Q: What does PBEsol on r²SCAN geometries give for N on an interstitial site at the deformation-type I2 stacking fault on (0001) in ruthenium in P6₃/mmc, hexagonal (remark: not checked against measurements)?
A: The segregation energy (on the lowest site in the fault, negative if bound) is -1.744 eV.